Simulation summary

We ran MACE-MPA-0 (machine-learned potential) on chlorine at the selenium position (Cl_Se) (next to 1 Cd, 2 Pb and 3 Sn) in PbCdSn2Se4 in P2/m, No. 10 (1 of 16 replaced) and found that its substitution energy is -0.64 eV.
When the (10-10) surface of CoGa2Al6 in P-62m (5.9 Å film) is calculated with HSE06 (remark: doubtful), the work function φ is 4.39 eV.